Calculations on the (001) surface of Fe3Co (space group I4/mmm) (2 Fe termination above FeCo and, on the other side, FeCo termination above 2 Fe) with r²SCAN yield a mean surface energy γ of 2.74 J/m² and an isotropic part of the mean tensile surface stress of 2.4 N/m.

Calculations on the (101) surface of YCoNiSi2 (space group I-4m2) (ending in Y over Co and, on the other side, ending in Ni over Si) with r²SCAN yield a mean surface energy γ of 2.16 J/m² and an isotropic part of the mean tensile surface stress of 0.3 N/m.

Calculations on the (20-1) surface of ordered AgInTe0.5S1.5 (space group C2) (Ag termination above S and, on the other side, S termination above In) with r2SCAN+rVV10 yield a mean surface energy γ of 0.48 J/m² and an isotropic part of the mean tensile surface stress of 0.0 N/m.

With r²SCAN, we obtain for the (110) surface of Mg2InGa2 (space group P4/mbm) (ending in Mg over 2 In and, on the other side, ending in Ga over Mg2Ga2) a mean surface energy γ of 0.62 J/m² and an isotropic part of the mean tensile surface stress of 1.2 N/m.